First-principles data

Within r2SCAN+rVV10, orthorhombic CsBaVS4 (Pnma) (at T = 300 K) is found to have a frequency at 50% cumulative lattice thermal conductivity of 29 1/cm and a frequency at 90% cumulative lattice thermal conductivity of 85 1/cm.